Q: What does PET-MAD-S 1.6 (machine-learned potential) give for tetragonal ZrTaC2 (P4/mmm)?
A: The E_form is -0.9 eV atom⁻¹.

Q: What does PBEsol give for orthorhombic NiSn (Pnma)?
A: The E_form is -0.3 eV atom⁻¹.
As measured, NiSn (phase not stated) has a formation enthalpy of -62.7 kJ/mol (298 K).

Task: estimate the LDA result for orthorhombic Hf3Ge3N4O6 (Amm2) (remark: doubtful: it includes the strain energy of another functional's geometry).
Answer: E_form -2.0 eV atom⁻¹

Task: estimate the r2SCAN result for monoclinic WMoO6 (Pm) (remark: doubtful: it includes the strain energy of another functional's geometry).
Answer: E_form -2.1 eV atom⁻¹